Crystal & Space group & Case & lab value & Functional & Remark & Mean electron mass [electron masses] \\
\hline
ZnTe & #216 & +2.4% (001) biaxial strain & unstrained ZnTe (F-43m): electron mass = 0.124 m_e & DFT-PBE & - & 0.07 \\
GaInBi$_2$O$_6$ & #187 & 3 GPa & - & DFT-PBE & - & 0.39 \\
SrCaC2O6 & No. 26 & under biaxial strain of +0.75% in the (001) plane & - & r²SCAN+D4 & - & 1.04 \\
AlGaInAs$_3$ & #8 & ε_[001] = -0.5%, uniaxial & - & PBEsol+D3 & - & 0.05 \\
Al$_3$Ga$_5$Se$_6$S$_2$ & #156 & +2% biaxial strain in (0001), no Poisson relaxation & - & PBE+D3(BJ) & - & 0.19 \\
ZnMgSSe & #156 & +3% (0001) biaxial strain & - & TASK & - & 0.25 \\
LiZnSb & P63mc & - & - & GLLB-SC & doubtful & 0.13 \\
CdSnSe$_2$ & - & two-dimensional (2D) nanosheet, same cell size and shape as SnHgSe$_2$ & - & DFT-r2SCAN & - & 0.32 \\
ZnSeO$_3$ & #61 & +2.25% [100] uniaxial strain, lateral dimensions fixed & - & DFT-PBEsol & doubtful: the k-points may have missed a band edge, or a crossing of bands & 0.92 \\
Ga$_2$InLuO$_6$ & #8 & - & - & DFT-PBE & - & 0.25 \\
WSe$_2$ & - & two-dimensional (2D) nanosheet, in-plane strain: -0.5%, biaxial & - & r²SCAN+rVV10 & - & 0.33 \\
Ruddlesden-Popper SnSr$_2$O$_4$ & #139 & - & - & DFT-r2SCAN & - & 0.36 \\
ZrO$_2$ & #60 & - & - & DFT-PBEsol & doubtful: it relaxed to a cell whose proportions differ from the given one's by over 8% & 0.76 \\
ordered Mg$_{0.5}$Zn$_{0.5}$O & #166 & ε_[0001] = -1.2%, uniaxial & - & DFT (LDA) & - & 0.26 \\
orthorhombic MgSiN$_2$ & - & -3% (100) biaxial strain & - & DFT-PBE & - & 0.36 \\
LuLaSi$_2$O$_7$ & #5 & - & - & DFT-PBEsol & - & 0.51 \\
ScLaO$_3$ & #156 & - & - & DFT (LDA) & - & 1.02 \\
S & #154 & - & - & PBE+D3(BJ) & - & 1.29 \\
ordered Hf$_{0.5}$Zr$_{0.5}$O$_2$ & #11 & -1% (001) biaxial strain & - & DFT-PBE & - & 0.81 \\
CdPO$_3$ & #146 & - & - & DFT-PBE & - & 1.44 \\
Sn$_2$HfGeO$_8$ & #35 & ε_[100] = -3%, uniaxial & - & DFT-r2SCAN & - & 0.31 \\
Nb$_2$Pd$_3$Se$_8$ & #55 & 6 GPa & - & TPSS & doubtful: the gap is so narrow that the bands may be inverted & 0.46 \\
NaAg$_3$S$_2$ & #72 & same cell size and shape as Ag$_3$CuS$_2$ & - & DFT-PBEsol & - & 0.33 \\
rhombohedral BaTiO3 & R3m & +1.6% uniaxial strain along [0001] & unstrained BaTiO3 (P4mm): electron mass = 6.5 m_e & DFT-PBE & - & 1.71 \\
SnCdO$_2$ & #99 & - & - & LDA+U & - & 0.32 \\
InAlAg$_2$Te$_4$ & #82 & - & - & mBJ & - & 0.16 \\
ordered Zr$_{0.5}$Ti$_{0.5}$O$_2$ & #30 & - & - & WC & - & 2.55 \\
Ca2TeO5 & C2/c & - & - & DFT-PBEsol & - & 0.46 \\
CaGeSn$_2$O$_6$ & #123 & - & - & MS2 & - & 0.33 \\
ZrSiC$_2$ & #186 & -2.4% (0001) biaxial strain & - & DFT-PBEsol & - & 0.43 \\
wurtzite BP & - & - & BP (zincblende, F-43m): electron mass = 0.67 m_e (300 K) & PBE+D3(BJ) & - & 0.34 \\
Ga$_2$InN$_3$ & #8 & - & - & DFT-PBE & - & 0.07 \\